{"formula": "Sc5Si6", "sg": "P2/m", "case": "Zr substituting for Sc (site 2 of 3), 1 in 20", "xc": "HSE06", "density of states within about 0.4 eV of the Fermi level [states/eV per atom]": 0.326}
{"formula": "Ti4TaAl5", "sg": "#10", "case": "neutral Ti on the Al site (site 1 of 3), 30 atoms per supercell", "xc": "HSE06", "density of states within about 0.4 eV of the Fermi level [states/eV per atom]": 0.582}